Calculated properties

amorphous SiO2 with 4.1×10¹⁴ OH/cm², reaction [C4H12NSi]* + Ru(dmbd)(CO)3 → [C4H12NSi]Ru(dmbd)(CO)2* + CO (Ru(dmbd)(CO)3 = tricarbonyl(2,3-dimethylbutadiene)ruthenium) at a full inhibitor layer of bis(dimethylamino)dimethylsilane (bound by SiMe2(NMe2)2 + H* → SiC4H12N* + C2H7N; 2.1 per nm²), in-plane cell area 1.45 nm², pressure of the gas 10 Pa by transition-state theory on ωB97M-V//r²SCAN+rVV10 (remark: not checked against measurements; an unconfirmed saddle; one patch of a glass that a learned potential made; the slab has a lower form; with estimated vibrations) -> base-10 logarithm of the per-site net rate in s⁻¹ at 150 °C, assuming no competing reactions -17.5, base-10 logarithm of the per-site net rate in s⁻¹ at 250 °C, assuming no competing reactions -14.9, base-10 logarithm of the per-site net rate in s⁻¹ at 350 °C, assuming no competing reactions -13.0
pristine Ru(0001), reaction Si(nBu)(OH)3 → C4H11O3Si* + H* (by O-H scission; Si(nBu)(OH)3 = butyltrihydroxysilane), in-plane cell area 1.01 nm², pressure of the gas 10 Pa by transition-state theory on r²SCAN+rVV10 (remark: this method missed its lab check on sticking probabilities; assumes that the H is carried off; with estimated vibrations) -> base-10 logarithm of the per-site net rate in s⁻¹ at 150 °C, assuming no competing reactions 4.3, base-10 logarithm of the per-site net rate in s⁻¹ at 250 °C, assuming no competing reactions 4.3, base-10 logarithm of the per-site net rate in s⁻¹ at 350 °C, assuming no competing reactions 4.3, base-10 logarithm of the per-site net rate in s⁻¹ at 450 °C, assuming no competing reactions 4.2